Simulation summary

GaN, Fe incorporated on the Ga sublattice adjacent to Ge incorporated on the Ga sublattice, charge +1, spin 5/2, about Cs symmetry, nucleus: Ga with 4 N at 1.94 to 1.95 Å, 3.18 Å from the atom with the most spin, mean of 2 alike
functional: PBEsol on HSE06 geometries
remark: the isotropic part lacks core polarization
⁶⁹Ga isotropic hyperfine coupling: 8.66 MHz
b(⁶⁹Ga) (axial hf term, A∥ = a + 2b): 1.28 MHz

gaseous Sb(vinyl), name: vinylantimony
functional: G0W0@ωB97X-D3(BJ)//ωB97X-D3(BJ)
remark: not checked against measurements
BE of occupied level 7 (levels counted from the highest, degeneracies grouped): 14.1 eV
BE of occupied level 8 (levels counted from the highest, degeneracies grouped): 15.1 eV
BE of occupied level 9 (levels counted from the highest, degeneracies grouped): 15.6 eV
BE of occupied level 10 (levels counted from the highest, degeneracies grouped): 16.4 eV
BE of occupied level 11 (levels counted from the highest, degeneracies grouped): 17.2 eV
BE of occupied level 12 (levels counted from the highest, degeneracies grouped): 19.2 eV

rutile GeO2, B at an interstitial site, q = +3
functional: DFT-HSE06
d_B–O (4 nearest O): 1.48 angstrom
k_stretch(B–O) for the 4 nearest O atoms: 10.6 eV/Å²

w-ZnO with 4.17% Sn and 4.17% compensating vacancies on the cation sublattice, zero external stress, single Zn44Sn2O48 SQS cell, concerted ferroelectric switching via layered hexagonal geometry
functional: r2SCAN+rVV10
remark: not checked against measurements
energy barrier for polarization reversal: 58.0 meV per formula unit
energy of the polarization-reversed state with respect to the starting state, for a fixed dopant arrangement: 4.7 meV per formula unit
Psp (half the switching charge along c): 73.6 μC/cm2